{"formula": "Sb_3 on unpassivated Ge(100) p(2×2) (buckled-dimer reconstruction)", "case": "lowest heaped or upright form", "xc": "r2SCAN+rVV10", "shortest Sb-Sb distance within the cluster [Å]": 2.81, "shortest distance to a surface Ge atom [Å]": 2.72, "net Bader charge on the cluster [e]": 0.16, "net Hirshfeld spin moment on the cluster [μB]": 0.8, "adhesion energy against the free cluster frozen in this shape (positive if bound) [eV]": 4.63}